Compound & Case & Method & Remark & Result \\
\hline
antipolar Pbca ZrO2 (100) slab in vacuum (6 cation layers) & 10.1 × 5.3 × 5.1 Å cell setting, -3% equibiaxial strain, adsorbate-free & PBEsol on r2SCAN+rVV10 geometries & not checked against measurements & specific surface energy (mean of both faces, relative to the equally strained crystal) 1.85 J/m^2; ΔE vs. unstrained bulk m-phase (P21/c) 589.8 meV per cation; bulk energy change from the unstrained monoclinic (P21/c) phase to the parent crystal at the slab's strain 104.7 meV per cation; absolute vacuum-level difference between the two surfaces 0.00 eV \\
slab model of the tetragonal HfO2 (110) surface (P42/nmc, free-standing, 6 cation layers) & 3.6 × 3.6 × 5.2 Å cell setting, -1.5% equibiaxial strain, adsorbate-free & one-shot HSE06 on r2SCAN+rVV10 orbitals and geometries & not checked against measurements; it may have no barrier to the lower form; only metastable & specific surface energy (mean of both faces, relative to the equally strained crystal) 1.75 J/m^2; ΔE vs. unstrained bulk m-phase (P21/c) 639.8 meV per cation \\
antipolar Pbca Hf0.5Zr0.5O2 (001) slab in vacuum (6 cation layers) & bare slab biaxially strained by -1.5%, Hf and Zr on alternating cation planes, indices based on a 10.0 × 5.2 × 5.1 Å unit cell & r2SCAN on r2SCAN+rVV10 geometries & not checked against measurements & specific surface energy (mean of both faces, relative to the equally strained crystal) 1.85 J/m^2; ΔE vs. unstrained bulk m-phase (P21/c) 562.0 meV per cation; bulk energy change from the unstrained monoclinic (P21/c) phase to the parent crystal at the slab's strain 71.5 meV per cation; absolute vacuum-level difference between the two surfaces 0.00 eV \\
a free-standing (100) film of 6 cation layers cut from rutile (P42/mnm) TiO2 & bare & r2SCAN+rVV10 & not checked against measurements & specific surface energy (mean of both faces) 1.16 J/m^2; absolute vacuum-level difference between the two surfaces 0.00 eV \\